Simulation summary

Task: estimate the r²SCAN result for the (110) face of tetragonal tin tungstate (space group I4$_{1}$md) (9.5 Å thick layer) (remark: doubtful: the cells may differ in a second way, such as a distortion that only some of them made, so their differences needn't come from the stated change).
Answer: ionisation energy 6.3 eV

Q: What does r²SCAN give for a v$_{Al}^{0}$ center in Nb$_{2}$CAl MAX phase (space group P6$_{3}$/mmc) (supercell size: 32 atoms)?
A: The density of electronic states g(E) within roughly 0.4 eV on either side of the Fermi level is 0.430 states/eV per atom.

Q: What does PBE+D3(BJ) give for an In$_{Si}$ center in rhombohedral PbSiAs$_{2}$ (space group R3m) (at a (0001) biaxial strain of -1.5% (ordered structure's axes), site fraction 1/7) (remark: doubtful)?
A: The c lattice constant is 26.12 Å.

Measurements on bulk BaO (Fm-3m) find a band gap of 4.2 eV (single crystal).
Q: What does PBE give for the (110) face of rock salt barium oxide (6.0 Å thick layer)?
A: The computed E$_{g}$ is 0.8 eV.

Task: estimate the PBEsol result for Zn4SnSiO8 (space group I-4).
Answer: a-axis lattice constant 7.150 Å and c lattice constant 6.742 Å

Q: What does HSEsol give for In substituting for Pb in galena (PbS) (space group Fm-3m) (12.5% In) (remark: doubtful)?
A: The net magnetic moment of the simulation cell (spin only) is 0.000 Bohr magnetons and the largest on-site spin moment is 0.000 Bohr magnetons.

Q: What does PBEsol give for O substituting for N (site 3 of 5) in Sc3InN4 (space group Pmmm) (1 in 16)?
A: The substitution energy E$_{sub}$ is -2.9 eV.

In experiments on TaN (hexagonal), the formation enthalpy is -251 kJ/mol, or -1.3 eV/atom (298 K).
Task: estimate the PET-OMAD-S (machine-learned potential) result for hexagonal tantalum nitride (space group P$\bar{6}$m2).
Answer: formation energy -1.4 eV per atom

Q: What does PBEsol+D3 give for As substituting for Sb (next to 2 Se and 4 Te) in BiSb3Se3Te3 (space group P1) (1 in 9)?
A: The computed energy gap between occupied and unoccupied states is 0.091 eV.

Task: estimate the PBE+D3 result for an In$_{Zn}$ center (next to 4 S) in trigonal ordered Cd$_{0.5}$Zn$_{0.5}$S$_{0.5}$Se$_{0.5}$ (space group P3m1) (12.5% In doping) (remark: doubtful: the moment doesn't fit the electron count, so bands are partly filled on this k-mesh).
Answer: net magnetic moment of the simulation cell (spin only) 0.634 Bohr magnetons and largest on-site spin moment 0.106 Bohr magnetons

Task: estimate the PBEsol result for NbB2 (space group Cmmm).
Answer: V/N 9 Å³ per atom

Task: estimate the PBEsol result for monoclinic Pd$_{3}$LiPt$_{6}$ (space group Pm).
Answer: density of electronic states g(E) within roughly 0.4 eV on either side of the Fermi level 1.172 states/eV per atom and mixing energy relative to Pt$_{3}$Pd$_{2}$ and Pt$_{3}$Li$_{2}$ in the R$\bar{3}$m structure -23.52 meV per atom

Task: estimate the SevenNet-0 (machine-learned potential) result for the (100) surface of Ti2GeSi3 (space group C2) (6.3 Å film).
Answer: surface energy γ 1.3 J/m^2

Q: What does MACE-MPA-0 (machine-learned potential) give for a freestanding sheet of SnGeBi$_{3}$SbSe$_{8}$?
A: The formation energy is -0.3 eV per atom.

Task: estimate the PBE result for a v$_{Sn}^{0}$ center in monoclinic SnSi$_{2}$ (space group Cm) (30-atom host supercell, Sn-rich regime).
Answer: formation energy E$_{f}$ 3.2 eV

Task: estimate the PET-OMat-S+D3(BJ) (machine-learned potential) result for Ga substituting for Si (site 3 of 3) in BaSi2 (space group Pnma) (1 in 16).
Answer: substitution energy E$_{sub}$ 0.3 eV

Task: estimate the rSCAN result for orthorhombic B$_{5}$P$_{3}$As$_{2}$ (space group Imm2).
Answer: computed width of the largest electronic gap close to E$_{F}$ 1.277 eV and computed energy gap between occupied and unoccupied states 1.277 eV

Task: estimate the r²SCAN result for the (11-20) surface of NbTaC (space group P3m1) (6.3 Å film) (remark: doubtful: it includes the strain energy of another functional's geometry).
Answer: surface energy γ 3.5 J/m^2

Q: What does HSEsol give for a freestanding sheet of BiSb$_{3}$Se$_{2}$S$_{2}$Te$_{2}$?
A: The ionisation energy is 6.2 eV.

Task: estimate the rev-vdW-DF2 result for a freestanding sheet of rhombohedral BiFeSbTe$_{4}$ (space group R3m) (1 monolayer).
Answer: mean nearest-neighbour (NN) spacing 2.927 Å, geometric thickness (center to center of the outermost atoms) 10.72 Å and a-axis lattice constant 4.204 Å

Q: What does PBEsol give for a neutral Zr vacancy in HfZr (space group P-6m2) (36-atom cell)?
A: The density of electronic states g(E) within roughly 0.4 eV on either side of the Fermi level is 0.985 states/eV per atom.

Task: estimate the PBEsol result for a freestanding sheet of hafnium diselenide.
Answer: electron affinity (EA) 5.0 eV

Q: What does PBEsol give for cubic BiAg$_{4}$Li$_{8}$Sb$_{3}$ (space group P$\bar{4}$3m)?
A: The maximum zone-centre phonon frequency ω$_{max}$ of the modelled cell is 324.2 cm^-1.

Task: estimate the PBE result for the (110) face of rock salt hafnium nitride (9.5 Å thick layer) (remark: doubtful: it includes the strain energy of another functional's geometry).
Answer: surface energy γ 2.6 J/m^2